With r²SCAN, we obtain for PbZr3O4F6 (Fm-3m) (at 8 GPa) (remark: without LO-TO splitting) a highest optical phonon frequency at Γ of 691 cm⁻¹.
Calculations on LiInCl4 (R-3m) (at 6 GPa) with PBE (remark: without LO-TO splitting) yield a highest optical phonon frequency at Γ of 428 cm⁻¹.